Simulation summary

With r2SCAN, we obtain for TiN in contact with GaSb (110) an interface energy of 1.59 J/m².

Calculations on ScTaO₄ (110) on top of cubic CdSe (110) with r²SCAN+rVV10 yield a work of separation of 0.430 J/m², a shortest distance across of 2.26 Å and an interface dipole of -0.337 eV.